Computed values

r²SCAN run on Na2OsSbO6 [C2/m] finished: calculated electronic band gap = 0.56 eV
r²SCAN run on cadmium thiogallate (CdGa2S4) finished: r2SCAN electronic dielectric constant = 5.35; vs measured: electronic permittivity 6.2 (along c, 300 K)
r2SCAN+rVV10 run on Ra2HgGe [Fm-3m] finished: B0 = 30 GPa
r²SCAN run on Ta3Be5Sn [R3m] finished: E_form = -0.16 eV/atom